With GGA-PBEsol, we obtain for the (11-20) surface of YAgOSe (R-3m) (3.9 Å film) an electron affinity of 3.9 eV. Calculations on Nb$_5$Ag (P2/m) with r²SCAN yield a volume of 18 Å³/atom. With r²SCAN, we obtain for $\mathrm{La_{Ba}}$ in Ba$_6$IrPt$_2$ (R$\bar{3}$) (1 in 24) a substitution energy of -0.5 eV. With GGA-PBEsol, we obtain for the (110) surface of Y3ScIr4 (P4/mmm) (4.6 Å film) a work function of 3.6 eV. Calculations on ordered PbS$_{0.875}$Se$_{0.125}$ (Cmmm) with LDA yield a calculated gap between filled and empty levels of 0.016 eV. With GGA-PBEsol, we obtain for Ta$_5$VCrGa (Pmm2) a density of states within about 0.4 eV of the Fermi level of 0.873 states/eV per atom, a spin polarisation near the Fermi level of -8.22 %, a shear modulus (Hill average) of 89.62 GPa, a Young's modulus (Hill average) of 233.5 GPa, a highest zone-centre vibration of the computed cell of 300.4 cm⁻¹ and a largest spin moment on one atom of 0.980 μB. With GGA-PBEsol, we obtain for WPd7 (I4/mmm) a density of states within about 0.4 eV of the Fermi level of 0.838 states/eV per atom, a shear modulus (Hill average) of 87.47 GPa, a Young's modulus (Hill average) of 232.0 GPa, an elastic constant C11 of 309.2 GPa, an elastic constant C12 of 177.3 GPa and an elastic constant C13 of 183.9 GPa. Calculations on Al$_4$PAsSb$_2$ (P3m1) with r²SCAN+SOC yield a mean electron effective mass of 0.23 m_e. With r²SCAN+D3(BJ)-ATM, we obtain for the (100) surface of Pd$_2$CuAl (I4/mmm) (8.0 Å film) a calculated band gap of 0.0 eV. With r²SCAN+rVV10, we obtain for a two-dimensional structure of CaSb$_2$F$_{12}$ (P$\bar{1}$) (1 layer) a formation energy of -2.9 eV/atom. With optB88-vdW, we obtain for the (110) surface of Hf2MnRh (P4/mmm) (11.2 Å film) a work function of 4.0 eV. Calculations on Ni3Si (I4/mmm) with GGA-PBEsol yield a density of states within about 0.2 eV of the Fermi level of 1.018 states/eV per atom. As measured, undoped GaAs (F-43m) has a band gap of 1.35 eV (direct). Calculations on $\mathrm{B_{Ga}}$ in wurtzite GaAs (P6$_3$mc) (1 in 18) with DD-PBE0 yield a calculated widest gap near the Fermi level of 1.058 eV and a calculated gap between filled and empty levels of 1.058 eV. Calculations on a two-dimensional structure of GaBNP (C2/m) (5 layers) with rVV10 yield an electron affinity of 4.1 eV. Calculations on $\mathrm{Mn_{Ge}}$ in Cu$_2$ZnGeTe$_4$ (I$\bar{4}$2m) (1 in 4) with PET-OMat-S (machine-learned potential) yield a substitution energy of 0.1 eV. Calculations on the (010) surface of Ti2Se3 (P21/m) (7.0 Å film) with GAM yield an electron affinity of 4.7 eV. With GGA-PBEsol, we obtain for $\mathrm{Hf_{Zn}}$ in ZnTe (1 in 16) (remark: doubtful: the moment doesn't fit the electron count, so bands are partly filled on this k-mesh) a net spin moment of the cell of 1.75 μB and a largest spin moment on one atom of 0.793 μB. With r²SCAN, we obtain for neutral $\mathrm{V_{Ca}}$ in Ca$_2$MgPt$_4$Al$_3$ (P$\bar{4}$m2) (40-atom cell) a mean outward shift of the defect site's first shell of neighbours of -0.018 Å and a largest shift of a host atom of 0.095 Å. With GGA-PBEsol, we obtain for SrCuInS3 (Cmcm) a calculated band gap of 0.6 eV. Calculations on the (001) surface of Co$_2$Pd$_3$Ni$_4$ (C2/m) (5.5 Å film) with PBEsol+DMFT yield a largest lasting moment of a d shell in the paramagnet of 1.806 μB and a largest instantaneous moment of a d shell of 1.948 μB. With r²SCAN+D3(BJ), we obtain for $\mathrm{O_{N}}$ in Sr$_2$N$_2$I (C2/c) (1 in 12) a density of states within about 0.4 eV of the Fermi level of 0.365 states/eV per atom. Calculations on Ba$_2$HfSe$_4$ (I4/mmm) with PET-OMAD-S (machine-learned potential) yield an elastic constant C44 of 16.58 GPa, a Poisson's ratio (Hill average) of 0.294, a longitudinal speed of sound in a polycrystal of 3.726 km/s, a transverse speed of sound in a polycrystal of 2.012 km/s and an elastic Debye temperature of 214.6 K. Calculations on SrCaNi$_4$F$_{12}$ (C2/m) with TM yield a largest spin moment on one atom of 1.729 μB. With HSE, we obtain for Sc$_5$Ti$_3$N$_8$ (R$\bar{3}$m) a bulk modulus of 251 GPa.